Calculated properties

Crystal, Symmetry, Theory, Saturation magnetization [T]
monoclinic CuNpSe2, #14, r2SCAN, 0.52